Computed values

compound  space group  system  functional  remark  principal ¹⁷⁷Hf hyperfine value (smallest in size) [MHz]  principal ¹⁷⁷Hf hyperfine value (middle in size) [MHz]  principal ¹⁷⁷Hf hyperfine value (largest in size) [MHz]
monoclinic HfO2  #14  H interstitial next to an O self-interstitial (H_i–O_i), charge 0, spin 1/2, about C1 symmetry, nucleus: Hf with 7 O at 2.03 to 2.26 Å, 2.19 Å from the atom with the most spin  HSE06  this charge is never the stable one; the isotropic part lacks core polarization  -12.5  -13.1  -14.8